Computed values

La11Co4In9 in P2/m by DFT-r2SCAN => states at the Fermi level 0.58 per eV per atom
Chevrel-phase Mo6SnS8 by DFT-r2SCAN => states at the Fermi level 0.70 per eV per atom
tetragonal ZnPdZr2 in #123 by DFT-r2SCAN => states at the Fermi level 0.78 per eV per atom
hexagonal GaAg2Mg in #194 by DFT-r2SCAN => states at the Fermi level 0.25 per eV per atom
tetragonal Ni3MnY2As4 in #115 by DFT-r2SCAN => states at the Fermi level 0.37 per eV per atom
monoclinic PdNiLa2 in #11 by DFT-r2SCAN => states at the Fermi level 0.75 per eV per atom
tetragonal MgSc2YO in #123 by DFT-r2SCAN => states at the Fermi level 0.55 per eV per atom
tetragonal Co4Y3B4C3 in #139 by DFT-r2SCAN => states at the Fermi level 0.43 per eV per atom
tetragonal Al2RhNi in #123 by DFT-r2SCAN => states at the Fermi level 0.51 per eV per atom
Ag5Zn6Al in Immm by DFT-r2SCAN => states at the Fermi level 0.26 per eV per atom
CaCu2Zn2 in I4/mmm by DFT-r2SCAN => states at the Fermi level 0.40 per eV per atom
tetragonal PtRh4La2Ge3 in #115 by DFT-r2SCAN => states at the Fermi level 0.56 per eV per atom
SrMg5Pd2 in Immm by DFT-r2SCAN => states at the Fermi level 0.54 per eV per atom
monoclinic Au2Pd6Ti in #12 by DFT-r2SCAN => states at the Fermi level 0.41 per eV per atom
Ca3In2Ga9 in Immm by DFT-r2SCAN => states at the Fermi level 0.34 per eV per atom
monoclinic CuPd8Ni2 in #12 by DFT-r2SCAN => states at the Fermi level 0.72 per eV per atom
tetragonal AuPd6Ti in #123 by DFT-r2SCAN => states at the Fermi level 0.66 per eV per atom
orthorhombic W5V6Ta in #71 by DFT-r2SCAN => states at the Fermi level 0.98 per eV per atom
Ca6Pd5Sn in Immm by DFT-r2SCAN => states at the Fermi level 0.41 per eV per atom
rhombohedral Zn17Sm2 in #166 by DFT-r2SCAN => states at the Fermi level 0.20 per eV per atom
La5RhSe4 in I4/mmm by r²SCAN+rVV10 => states at the Fermi level 0.61 per eV per atom
rhombohedral Sn7Te10 in #166 by r²SCAN+rVV10 => states at the Fermi level 0.48 per eV per atom
triclinic Mo13Ta2 in #2 by DFT-r2SCAN => states at the Fermi level 0.46 per eV per atom
Ca3Rh2As4 in C2/m by DFT-r2SCAN => states at the Fermi level 0.34 per eV per atom